Computed values

[HSE06 ΔSCF on r2SCAN+rVV10 geometries] hydroxylated monoclinic ZrO₂(1̄11) surface (4.5 bridging OH/nm²), surface O atom (bonded to 2 H and Zr; donating an H bond to O; 0.9 Å above the adsorbate-free surface's top heavy atom) beside reacted BuPO3H2 (split into C4H10O3P (on Zr) and H (on O)), at a coverage of 0.75/nm² (remark: its lab check passed, but had no case like this; other products may be lower): core-level O 1s binding energy (from the vacuum level of the adsorbate-free surface, calibrated to one measured line) = 537.97 eV, core-level O 1s binding-energy shift (relative to the substrate's own line) = 3.34 eV
[r2SCAN ΔSCF on r2SCAN+rVV10 geometries] hydroxyl-terminated wurtzite ZnO(0001) with bridging OH at a surface density of 5.6 nm⁻², surface O atom (bonded to H and 2 Zn; donating an H bond to F; 0.2 Å above the adsorbate-free surface's top heavy atom) beside reacted HF (split into F (on Zn) and H (on O)), at a coverage of 0.92/nm² (remark: its lab check passed, but had no case like this; the slab has an unscreened polarization field; the slab's own field lowers the top's lines by roughly 0.2 eV against the substrate's; other products may be lower): core-level O 1s binding energy (from the vacuum level of the adsorbate-free surface, calibrated to one measured line) = 533.60 eV, core-level O 1s binding-energy shift (relative to the substrate's own line) = 0.32 eV, initial-state part of the O 1s shift (relative to the substrate's own line) = -0.66 eV
[r2SCAN ΔSCF on r2SCAN+rVV10 geometries] (111) surface of TiN with a full oxygen overlayer where the next nitrogen layer would lie and hydrogen on every third oxygen atom, surface O atom (bonded to 3 Ti; 0.1 Å below the adsorbate-free surface's top heavy atom) beside the adsorbed product of the step O-H* + MoO2Cl2 → O-MoO2Cl* + HCl, at a coverage of 1.08/nm² (remark: its lab check passed, but had no case like this; an idealized termination; the product may have lower forms): core-level O 1s binding energy (from the Fermi level, calibrated to one measured line) = 530.11 eV
[r2SCAN ΔSCF on r2SCAN+rVV10 geometries] amorphous Al₂O₃ with 7.2 OH groups/nm², surface O atom (bonded to 3 Al; 2.8 Å below the surface's top heavy atom; O-Al 1.76 to 1.85 Å; one of 6 alike) (remark: one small patch, and a learned potential made the glass; the surface is metastable, as it has a lower form): core-level O 1s binding energy (from the vacuum level, calibrated to one measured line) = 536.76 eV, core-level O 1s binding-energy shift (relative to the substrate's own line) = 0.73 eV, initial-state part of the O 1s shift (relative to the substrate's own line) = 0.48 eV, final-state (screening) part of the O 1s shift (relative to the substrate's own line) = 0.25 eV
[PBEsol ΔSCF on r2SCAN+rVV10 geometries] (101) face of alpha-cristobalite SiO₂ carrying 4.9 hydroxyls per square nanometre as single silanols, surface O atom (bonded to H and Si, and to Ga of the adsorbate; donating an H bond to O; 0.1 Å below the adsorbate-free surface's top heavy atom) beside the adsorbed product of the step O-H* + GaEt3 → O-GaEt2* + C2H6, at a coverage of 0.61/nm² (remark: its lab check passed, but had no case like this; the product may have lower forms): core-level O 1s binding energy (from the vacuum level of the adsorbate-free surface, calibrated to one measured line) = 538.97 eV, core-level O 1s binding-energy shift (relative to the substrate's own line) = 1.03 eV
[HSE06 ΔSCF on r2SCAN+rVV10 geometries] fluorinated monoclinic HfO2(-111), with 18.3 F per nm², surface O atom (bonded to 2 Hf; 3.6 Å below the adsorbate-free surface's top heavy atom) beside intact adsorbed SiMe2(NMe2)2, coverage 0.76 per nm² (remark: its lab check passed, but had no case like this; the surface is metastable, as it has a lower form; a bond of the surface opens): core-level O 1s binding energy (from the vacuum level of the adsorbate-free surface, calibrated to one measured line) = 536.91 eV, core-level O 1s binding-energy shift (relative to the substrate's own line) = -1.04 eV
[r2SCAN ΔSCF on r2SCAN+rVV10 geometries] O-precovered Ru(0001) (0.25 ML, hcp sites, 2×2), O atom (bonded to N) of intact adsorbed N2O, at a coverage of 0.99/nm² (remark: at best metastable, as a reacted form is lower): core-level O 1s binding energy (from the Fermi level, calibrated to one measured line) = 533.45 eV
[PBEsol ΔSCF on r2SCAN+rVV10 geometries] NiSi(010) (clean surface, Pnma indexing, b = shortest axis), O atom (in C3H5O; bonded to C, and to Si of the surface; accepting an H bond from O) of reacted EtCOOH (split into C3H5O (on Ni and Si) and OH (on Si)), at a coverage of 0.89/nm² (remark: its lab check passed, but had no case like this; the thin slab distorts; the surface is metastable, as it has a lower form; other products may be lower): core-level O 1s binding energy (from the Fermi level, calibrated to one measured line) = 531.57 eV